## Sr3SnCl8 (I4/mmm, tetragonal)
HSE results
theoretical band gap: 4.66 eV

## Pd5PtSn4 (Immm)
r²SCAN results
width of hyperbolic range: 0.00 eV
mean interband ε2 from 800 to 2500 nm: 34

## Cs2TaSeCl5 (I4mm, tetragonal)
r²SCAN+rVV10 shifted to the HSE06 gap results
refractive index at long wavelengths: 1.96
electronic permittivity: 3.83
refractive index at 589 nm: 2.05
birefringence at long wavelengths: 0.229
birefringence at 589 nm: 0.326
Abbe number: 12

## Y2Fe3Co (R-3m, rhombohedral)
r²SCAN results
nearest neighbours (Fe–Co): 2.58 Å
nearest neighbours (Y–Fe): 3.02 Å